HSE06-D3//r2SCAN+rVV10 run on NH adsorbed on β-Si3N4(0001) with 6.0 NH2 and 6.0 NH per nm², coverage 0.67 per nm², intact (remark: not checked against measurements; at best metastable, as a reacted form is lower in r2SCAN+rVV10) finished: E_ad (negative values indicate attraction to the surface) = -1.30 eV
r2SCAN+rVV10 run on NH3 on clean Ir(111), 0.98 intact molecules per nm² finished: shortest interfacial N-Ir bond, adsorbate N to substrate Ir = 2.14 Å, largest change in nitrogen-hydrogen bond length on adsorption = 0.003 Å
r2SCAN + T-matrix and Boltzmann transport run on wurtzite BeO (P63mc), N on O's site, neutral, 1 unpaired electron, 1e20 defects/cm³, averaged over directions (remark: this method missed its lab check; leaves out scattering by the defect's spin or reorientation) finished: phonon heat conductivity at a temperature of 200 K = 291 W/mK, phonon heat conductivity at a temperature of 400 K = 159 W/mK, phonon heat conductivity at a temperature of 600 K = 107 W/mK
DFT (PBEsol) run on polar orthorhombic (Pca21) Hf0.5Zr0.5O2 with Y on 6.25% of the cation sites and compensating vacancies on 1.56% of the O sites, (001) film at 0% biaxial strain, one quasi-random Hf15Zr15Y2O63 cell (remark: not checked against measurements) finished: a-axis length = 5.253 Å, lattice constant b = 5.050 Å, c-axis length = 5.084 Å
ωB97M-V/C-PCM//B3LYP-D4 run on the aqueous cleavage of the Si-Si bond of SiHF2-SiH3 (a cluster model of silicon) by F⁻, 3 further explicit waters, etchant at 1 mol/L, associative path (remark: this method missed its lab check) finished: Gibbs free energy barrier at 25 °C (largest rise from the reactants or any preceding minimum) = 63.0 kJ/mol, log10 of the Eyring rate constant per bond (s⁻¹) at 25 °C and 1 M etchant = 1.8
RPBE on r2SCAN+rVV10 geometries run on individual Y atom on a free-standing 1H-WS2 membrane with a defect cut from its upper face by removing one W and three S atoms bonded to it (remark: not checked against measurements; leaving the opening costs more) finished: permeation barrier through the sheet from the upper side, relative to the adsorption site where the atom lands = 0.66 eV, energy barrier for penetration through the sheet from below, measured from the landing site = 0.30 eV, permeation barrier across the sheet, referenced to the lowest-energy site = 0.83 eV
rev-vdW-DF2 run on reaction Al(CH3CH(CH2)CH3)* + H* → Al* + CH3CH(CH3)CH3* on Al-terminated θ-CuAl2(001) (remark: this method puts whole depositions too far uphill) finished: Δ_rE for separately adsorbed species = -0.51 eV
transition-state theory on r2SCAN+rVV10 run on bare Cu(111), reaction Hf(NMe2)4 → C8H23HfN4* + H* (by C-H scission; Hf(NMe2)4 = tetrakis(dimethylamido)hafnium) at a full inhibitor layer of butanethiol (bound by BuSH → C4H9S* + ½ H2; 6.1 per nm²), less one molecule per cell,, 1.48 nm² cell, gas at 10 Pa (remark: not checked against measurements; a higher saddle may lie on the way; a product has no bond to the surface, and might desorb; with estimated vibrations) finished: log10(r_net / s⁻¹) per site at 150 °C, competing reactions neglected = -34.9, log10(r_net / s⁻¹) per site at 250 °C, competing reactions neglected = -29.2, log10(r_net / s⁻¹) per site at 350 °C, competing reactions neglected = -25.4
HSE06 ΔSCF on r2SCAN+rVV10 geometries run on Si(100)-(2×1), with one H on each dimer atom, C atom (in C3H9HfO3; bonded to 3 H and O; one of 3 alike) of the adsorbed product of the step Si-H* + Hf(OMe)4 → Si-Hf(OMe)3* + MeOH, coverage 0.85 per nm² (remark: its lab check passed, but had no case like this; the product may have lower forms) finished: C 1s BE (vs. E_vac of the adsorbate-free surface, one-point calibration to experiment) = 291.61 eV
DFT (r2SCAN) run on low-density a-InGaZnO4 (ρ = 4.75 g/cm³), O atom (bonded to 2 In and 2 Zn; 2.55 Å from the defect) at an O vacancy holding one H (charge +1; as H on metal; the missing O was bonded to 2 In and 1 Ga; nearest metals Ga at 1.7 Å, In at 2.0 Å, In at 2.4 Å, Ga at 3.3 Å and Zn at 3.8 Å) (remark: such values missed their lab check; a learned potential made the glass) finished: C_Q(¹⁷O) = 3.70 MHz, quadrupole asymmetry parameter η = 0.44
ωB97M-V//ωB97X-D3(BJ) run on the gas-phase dissociation InEt3⁻ → InEt2 + C2H5⁻ (remark: not checked against measurements) finished: D(0 K) = 3.04 eV
ωB97M-V/SMD//B3LYP-D4 run on H2SO4-assisted hydrolysis of the Si–O bond in Si(CH3)(OH)2-OSiH3 (a low-k organosilicate cluster model) in aqueous solution, reactants plus 3 explicit H2O, preformed etchant complex conc. 1 M, associative mechanism (remark: this method missed its lab check) finished: product-complex free energy at 25 °C, referenced to the free reactants = 30.3 kJ/mol